[PBEsol ΔSCF on r2SCAN+rVV10 geometries] HfO2 (amorphous, 6.7 surface F per nm²), surface Hf atom (bonded to 5 O and F, and to F of the adsorbate; 3.2 Å below the adsorbate-free surface's top heavy atom; one of 2 alike) beside reacted XeF2 (split into Xe (with no bond to the surface) and 2 × F (on Hf)), at a coverage of 0.84/nm² (remark: its lab check passed, but had no case like this; one small patch, and a learned potential made the glass; the surface is metastable, as it has a lower form; other products may be lower; less sure for a transition metal in a compound): EB(Hf 4f7/2) − EB(substrate Hf 4f7/2) = 0.39 eV